First-principles data

NiAs-type CuSn (space group P63/mmc)
functional: revPBE
density of states within about 0.2 eV of the Fermi energy: 0.312 states/eV per atom
mean magnitude of the group velocity on the Fermi surface: 11.84 10⁵ m/s

Pt₄GeSi₃ (space group #6)
functional: PBE
density of states within about 0.2 eV of the Fermi energy: 0.252 states/eV per atom

Au₂Mn (space group #139)
functional: PBEsol
density of states within about 0.2 eV of the Fermi energy: 0.312 states/eV per atom
mean magnitude of the group velocity on the Fermi surface: 8.005 10⁵ m/s
spin polarization near the Fermi level: -1.38 %
maximum site-projected spin moment: 3.787 μB
Drude plasma energy ħω_p averaged over directions: 6.442 eV
in-plane Drude plasma frequency: 6.561 eV
measured: ordered moment = 3.04 μB (tetragonal, for Mn, 290 K)

NbHfSe₄ (space group #10), at 4 GPa
functional: AM05
density of states within about 0.2 eV of the Fermi energy: 0.418 states/eV per atom

Cu2CoNi (space group Fm-3m), at 6 GPa
functional: LDA
density of states within about 0.2 eV of the Fermi energy: 1.328 states/eV per atom
spin polarization near the Fermi level: -82.97 %
maximum site-projected spin moment: 1.295 μB

HfW₂S₆ (space group #156)
functional: PBE+D3(BJ)
density of states within about 0.2 eV of the Fermi energy: 0.116 states/eV per atom

Ni₃Ru₃WTi (space group #25)
functional: LDA
density of states within about 0.2 eV of the Fermi energy: 0.972 states/eV per atom

CsHgBr3 (space group Pm-3m), at 0.5 GPa
functional: PBE+D3
density of states within about 0.2 eV of the Fermi energy: 0.144 states/eV per atom